First-principles data

GGA-PBEsol gives Li2O (lithium oxide) [Fm-3m, no. 225] a calculated smallest direct gap of 5.35 eV.
AMSET (r2SCAN's bands fitted to HSE06's, with spin-orbit coupling) predicts that InSCl [P21/m, no. 11] (temperature: 300, bands: hse06, carriers: electrons, doping: 19) has a Seebeck coefficient calculated with AMSET at 300 K and an electron concentration of 10¹⁹ cm⁻³ of -161 μV K⁻¹.
HSE gives Bi3SbTe2Se4 [R3m, no. 160] a calculated bandgap of 1.03 eV.
r²SCAN gives ErSc3O6 [Pc, no. 7] (spin polarization neglected) an E_form of -3.85 eV per atom.
r²SCAN predicts that Ba2Mg(BO3)2 [R-3m, no. 166] has a m_e* of 1.00 m_0.
r2SCAN+D3 predicts that Y(NH2)3 (yttrium amide) [P63/m, no. 176] has an atomic volume of 11.3 Å^3/atom.
r2SCAN+rVV10 predicts that K2SnGeSb2 [R3m, no. 160] has a maximum eigenvalue of the hole effective-mass tensor of 1.17 m_0, an energy separation to the next band at the valence band maximum of 0.32 eV, a minimum interband spacing to the next-higher band over near-edge electron states of 1.18 eV, a smallest separation ΔE_min to the next band for near-edge hole states of 0.14 eV, a larger of the average electron and hole effective masses of 0.36 m_0 and a contrast between electron and hole directions of 34.1.
GGA-PBEsol gives CdTaS2 [P63/mmc] (wavelength: 633, thickness: 200) a CIE a* of -2, a CIE b* of -7, a chroma in the L*a*b* color space of 8, a solar absorptivity of a planar surface of 55 %, a visible light transmission (VLT) at 200 nm film thickness of 1 % and a width of the hyperbolic energy window of 0.20 eV.
r²SCAN predicts that CaMgGe2N4 [I-4] has a magnetic moment of 0.00 μB per atom.
r²SCAN predicts that Hf3N2S [P-6m2, no. 187] (wavelength: 633, thickness: 10) has a CIE b* of 4, a chroma in the L*a*b* color space of 5, a solar absorptivity of a planar surface of 40 %, a visible light transmission (VLT) at 10 nm film thickness of 22 %, a width of the hyperbolic energy window of 0.00 eV and a reflectance contrast between polarisations at 633 nm of 25 points.
r²SCAN gives Na5Si(PO4)3 [R32, no. 155] a static relative permittivity of 10.0.
r2SCAN, averaged at 300 K gives β-zirconium diiodide a ⟨m_h*⟩ of 0.85 m_0.
r²SCAN predicts that RbTaO3 [Amm2] has an electronic dielectric constant of 4.78, a min ω_opt(Γ) of 8 cm-1, a highest Γ-point phonon frequency including LO–TO splitting of 749 cm-1 and a mean polar phonon frequency of 8 cm-1.
DD-r2SCANH with spin-orbit coupling predicts that SrCaTiO4 [I4mm, no. 107] has a calculated bandgap of 4.25 eV.
rev-vdW-DF2 gives CaSi2H4I2 [P3m1, no. 156] a calculated density of 2.83 g/cm3 and a formation energy with respect to competing phases of 79 meV atom⁻¹.
GGA-PBEsol gives CaNiGeH [P4/nmm] a phonon-limited electrical resistivity at 300 K in the lowest-resistivity direction of 16.46 μΩ-cm, a ρ_max/ρ_min over crystal directions of 5.35, a Ziman resistivity ρ_e-ph at T = 77 K of 4.15 μΩ-cm, a phonon-limited TCR at 300 K of 0.36 % per K, a Drude scattering time τ at 300 K of 11.2 fs and a DFT-PBEsol intraband plasma frequency of 4.40 eV.